The neutral point defect Vac<sub>Pt</sub> in isoferroplatinum (FePt<sub>3</sub>) (32-atom cell) was studied in LDA, where its density of states within about 0.4 eV of the Fermi energy equals 1.089 states/eV per atom, its spin polarization ratio near the Fermi energy equals -33.16 %, its total spin moment m<sub>s</sub> of the cell equals 31.72 μ_B and its largest on-site spin moment equals 3.120 μ_B.
The neutral point defect Vac<sub>La</sub> in FeLaSi in P4/nmm (24-atom cell) was studied in LDA, where its density of states within about 0.4 eV of the Fermi energy equals 0.905 states/eV per atom.
A neutral W vacancy in WN in P63/mmc (36-atom cell) was studied in PBEsol, where its density of states within about 0.4 eV of the Fermi energy equals 0.413 states/eV per atom.
Br<sub>3</sub>PSc<sub>2</sub> in P4/mmm was studied in LDA, where its density of states within about 0.4 eV of the Fermi energy equals 0.334 states/eV per atom.
Mn substituting for Ta in TaSiAs in P4/nmm (1 in 8) was studied in LDA, where its density of states within about 0.4 eV of the Fermi energy equals 0.288 states/eV per atom, its spin polarization ratio near the Fermi energy equals 4.47 %, its total spin moment m<sub>s</sub> of the cell equals 2.204 μ_B and its largest on-site spin moment equals 2.139 μ_B.
InSe<sub>2</sub>Ta in P3m1 was studied in PBEsol, where its density of states within about 0.4 eV of the Fermi energy equals 0.409 states/eV per atom.
The point defect Ta<sub>Nb</sub> in WC-type niobium nitride (5.56% Ta) was studied in r2SCAN, where its density of states within about 0.4 eV of the Fermi energy equals 0.096 states/eV per atom.
Within r2SCAN, Zr substituting for Ca in CaB3C3 in R3m (1 in 4) (remark: doubtful) is found to have a density of states within about 0.4 eV of the Fermi energy of 0.232 states/eV per atom.
Cu<sub>3</sub>Mg<sub>2</sub>Zn in R-3m was studied in PBE (remark: doubtful: the average over energy may be far from the value at the Fermi level itself, and can even change the other way), where its density of states within about 0.4 eV of the Fermi energy equals 0.390 states/eV per atom.
Within PBEsol, P substituting for C (site 5 of 5) in Hf5Nb3C8 in P4/mmm (6.25% P) is found to have a density of states within about 0.4 eV of the Fermi energy of 0.278 states/eV per atom.
Cd substituting for Sb (7-fold site) in Mo3Sb7 in Im-3m (3.57% Cd) was studied in PBEsol (remark: doubtful: the average over energy may be far from the value at the Fermi level itself, and can even change the other way), where its density of states within about 0.4 eV of the Fermi energy equals 0.638 states/eV per atom.
CGe<sub>3</sub>Si<sub>2</sub> in Cm was studied in GFN1-xTB (tight binding), where its density of states within about 0.4 eV of the Fermi energy equals 0.071 states/eV per atom.
Within PBEsol, the point defect Y<sub>Hf</sub> (next to 6 Si and 4 Ta) in HfSiTa in Amm2 (25% Y) (remark: doubtful: the average over energy may be far from the value at the Fermi level itself, and can even change the other way) is found to have a density of states within about 0.4 eV of the Fermi energy of 0.681 states/eV per atom.
A neutral Mg vacancy in Li2Mg in Cmcm (36-atom cell) was studied in PBEsol, where its density of states within about 0.4 eV of the Fermi energy equals 0.487 states/eV per atom.
Within PBE, AuCu<sub>2</sub>Sn<sub>3</sub> in P-1 is found to have a density of states within about 0.4 eV of the Fermi energy of 0.350 states/eV per atom.
Within PBEsol, the point defect Br<sub>Te</sub> in PdSeTe in P3m1 (1 in 9) is found to have a density of states within about 0.4 eV of the Fermi energy of 0.431 states/eV per atom.